Computed values

[r²SCAN] cubic Tm3Rh4Ge13 (space group Pm-3n, No. 223): V_zz(Rh) = 1.83 ×10²¹ V/m², rhodium electric field gradient (EFG) asymmetry parameter = 0.00
[r²SCAN] orthorhombic NaGaO2 (space group Pbca, No. 61): number of electrons in occupied 4s states per Ga atom = 0.5, VBM-referenced center of mass of the occupied Ga 4s partial DOS = -4.84 eV, number of electrons in occupied 4p states per Ga atom = 0.8, VBM-referenced center of mass of the occupied Ga 4p partial DOS = -2.69 eV, number of electrons in occupied 2p states per O atom = 5.1, VBM-referenced center of mass of the occupied O 2p partial DOS = -1.45 eV
[r2SCAN+rVV10] hexagonal CsTiAt3 (space group P63/mmc, No. 194): m_h* (ab plane) = 4.0 m₀, c-axis hole effective mass = 1.9 m₀
[r2SCAN+rVV10] tetragonal Tl2OsCl6 (space group I4/mmm, No. 139): energy above the convex hull = 0.0 meV atom⁻¹, atomisation energy per atom = 3.36 eV atom⁻¹, density = 5.93 g/cm3, formation energy with SOC = -0.962 eV atom⁻¹
[r2SCAN+SOC] monoclinic Sr3BiV3O12 (space group C2/m, No. 12): bandgap (r2SCAN, SOC included) = 3.03 eV
[r²SCAN] tetragonal Pr2InGe2 (space group P4/mbm, No. 127): number of electrons in occupied 5d states per Pr atom = 2.2, band center ε_5d − E_F of occupied Pr states = -2.25 eV, number of electrons in occupied 5s states per In atom = 1.2, band center ε_5s − E_F of occupied In states = -5.37 eV, number of electrons in occupied 5p states per In atom = 1.9, band center ε_5p − E_F of occupied In states = -2.66 eV
[r²SCAN] orthorhombic La3Ni2Cu2Si4 (space group Immm, No. 71): average volume of lanthanum atoms by Bader partitioning = 21.5 Å3, average volume of nickel atoms by Bader partitioning = 14.4 Å3, average volume of copper atoms by Bader partitioning = 18.0 Å3, average volume of silicon atoms by Bader partitioning = 19.7 Å3
[r²SCAN] monoclinic TaVSi4 (space group P2, No. 3) (remark: metallic, and in good metals electrons carry most of the heat): B/G ratio = 1.22, longitudinal wave velocity = 7.52 km/s, transverse acoustic velocity = 4.71 km/s, average sound velocity = 5.19 km/s, Debye characteristic temperature = 648 K, κ_min = 1.7 W/m-K
[r²SCAN] orthorhombic Ca5YPd6 (space group Cmmm, No. 65): bare Drude plasma energy = 4.35 eV, unscreened plasma energy (minimum over polarisation directions) = 4.17 eV, lowest-energy plasmon = 9.85 eV, plasmonic figure of merit −ε′/ε″ at 633 nm = 1.3, solar absorptivity of the opaque material = 32 %, luminous transmittance T_lum for a 10 nm thin film = 48 %
[r²SCAN] trigonal Li2ThP2 (space group P-3m1, No. 164): V_zz(Li) = -0.007 ×10²¹ V/m², lithium electric field gradient (EFG) asymmetry parameter = 0.00, unsigned quadrupole coupling constant (QCC) of Li = 0.0067 MHz, position of the highest-frequency peak in the lithium NQR spectrum = 0.0034 MHz, V_zz(Th) = 8.86 ×10²¹ V/m², thorium electric field gradient (EFG) asymmetry parameter = 0.00
[r²SCAN] orthorhombic SrMgAg2Ga (space group Imm2, No. 44): optical reflectivity R at 450 nm = 63 %, optical reflectivity R at 550 nm = 71 %, optical reflectivity R at 633 nm = 74 %, optical reflectivity R at 650 nm = 75 %
[r2SCAN+rVV10] monoclinic C8H6Br2O4 (space group P21/c, No. 14): splitting of the top two valence bands = 0.15 eV